Simulation summary

r2SCAN predicts that InGaZnO₄ (space group No. 160) (external pressure of 5 GPa) has a volume of 11.3 Å³/atom.
r2SCAN predicts that MoPd₃ (space group No. 166) (strained +2.25% in shear between [11̄00] and [112̄0]) (remark: without LO-TO splitting) has a top optical phonon of 233 cm-1.